DFT results

1. bare Ru(0001), reaction Ru(tmm)(CO)3 → Ru(tmm)(CO)2* + CO* (Ru(tmm)(CO)3 = tricarbonyl(trimethylenemethane)ruthenium) at a full inhibitor layer of benzenethiol (bound by PhSH → C6H5* + S* + ½ H2; 1.9 per nm²), 1.57 nm² cell: r²SCAN+rVV10 (remark: not checked against measurements; the inhibitors move aside, over an unknown barrier; the top may be a constrained point on the way into the layer) transition-state energy (relative to the separated reactants) 0.65 eV, shift of the transition-state energy by the inhibitor (inhibited less uninhibited surface, each at its best site) 4.59 eV
2. a-SiO2 with a surface OH coverage of 4.1 per nm², reaction [C4H10O2Si]H* + Hf(NMe2)4 → [C4H10O2Si]Hf(NMe2)3* + HNMe2 (Hf(NMe2)4 = tetrakis(dimethylamido)hafnium) at a full inhibitor layer of butyltrihydroxysilane (bound by Si(nBu)(OH)3 + H* → SiC4H11O2* + H2O; 2.8 per nm²), less one molecule per cell,, 1.45 nm² cell, gas at 10 Pa: transition-state theory on r²SCAN+rVV10 (remark: not checked against measurements; from a constrained structure, not a true saddle; one patch of a glass that a learned potential made; the slab has a lower form; with estimated vibrations) log10 of the net rate per site in s⁻¹, ignoring competing reactions (150 °C) 4.1, log10 of the net rate per site in s⁻¹, ignoring competing reactions (250 °C) 3.8, log10 of the net rate per site in s⁻¹, ignoring competing reactions (350 °C) 2.6
3. W at the coincidence interface of Mo(110) with N-terminated TiN(111), one solute atom per 0.98 nm², matched at 14:13 surface cells, rotated by 0.8°, TiN strained by 0.2% and -2.7%: PBEsol (remark: the same calculation in r2SCAN missed its lab check; an idealized interface, with no sites tried inside the TiN; the fracture surfaces are metastable) Rice-Wang change in the work of separation per solute atom (negative if embrittling) (solute on the Mo fracture surface) 0.00 eV
4. polar orthorhombic (Pca21) Hf0.5Zr0.5O2 with Ti on 12.5% of the cation sites, stress-free, one quasi-random Hf14Zr14Ti4O64 cell, uniform polarization reversal with oxygen crossing the cation planes, through Pbcm: r2SCAN (remark: not checked against measurements) switching barrier 131.9 meV per formula unit, energy of the reversed state relative to the start, with the dopants left in place 1.3 meV per formula unit, spontaneous polarization (half the charge switched along c) 73.4 μC/cm²